Computed values

- orthorhombic intermetallic YPdPtAg (Pmmm): r²SCAN principal component of the electric field gradient at the platinum site -20.2 ×10²¹ V/m², quadrupole asymmetry parameter for platinum 0.36
- tetragonal intermetallic Ta<sub>2</sub>NbPt (P4<sub>2</sub>/mmc): r²SCAN principal component of the electric field gradient at the platinum site 3.63 ×10²¹ V/m², quadrupole asymmetry parameter for platinum 0.51
- hexagonal GaCuIrMg<sub>3</sub>Y<sub>3</sub> (P-6): r²SCAN principal component of the electric field gradient at the iridium site 28.6 ×10²¹ V/m², quadrupole asymmetry parameter for iridium 0.00, magnitude of the Ir quadrupole coupling constant 564 MHz, highest-frequency Ir NQR line 282 MHz
- monoclinic cesium rubidium mercury chloride (CsRbHgCl<sub>4</sub>) (P2<sub>1</sub>/m): r2SCAN+rVV10 principal component of the electric field gradient at the mercury site 11.3 ×10²¹ V/m², quadrupole asymmetry parameter for mercury 0.78, magnitude of the Hg quadrupole coupling constant 105 MHz, highest-frequency Hg NQR line 57.8 MHz
- orthorhombic palladium platinum boride (Pd<sub>2</sub>PtB) (Imm2): r²SCAN principal component of the electric field gradient at the platinum site -5.37 ×10²¹ V/m², quadrupole asymmetry parameter for platinum 0.13
- tetragonal intermetallic Ta<sub>2</sub>Nb<sub>5</sub>Pt (I4/mmm): r²SCAN principal component of the electric field gradient at the platinum site 7.39 ×10²¹ V/m², quadrupole asymmetry parameter for platinum 0.00
- trigonal potassium iridium copper hydride (K<sub>2</sub>IrCuH<sub>6</sub>) (P-3m1): r²SCAN principal component of the electric field gradient at the iridium site 0.31 ×10²¹ V/m², quadrupole asymmetry parameter for iridium 0.00
- KUAu2Sb2 (P-3m1): r2SCAN+rVV10 principal component of the electric field gradient at the gold site 32.4 ×10²¹ V/m², quadrupole asymmetry parameter for gold 0.00
- Au2 K3 Rb1 Sb2 (No. 6): r2SCAN+rVV10 principal component of the electric field gradient at the gold site -48.3 ×10²¹ V/m², quadrupole asymmetry parameter for gold 0.03
- tetragonal intermetallic MgIr<sub>2</sub>Sn (P4/mmm): r²SCAN principal component of the electric field gradient at the iridium site 17.6 ×10²¹ V/m², quadrupole asymmetry parameter for iridium 0.54
- orthorhombic intermetallic EuAu (Pnma): r²SCAN principal component of the electric field gradient at the gold site 12.8 ×10²¹ V/m², quadrupole asymmetry parameter for gold 0.74
- tetragonal intermetallic WPt<sub>6</sub>Ga (P4/mmm): r²SCAN principal component of the electric field gradient at the tungsten site 0.95 ×10²¹ V/m², quadrupole asymmetry parameter for tungsten 0.00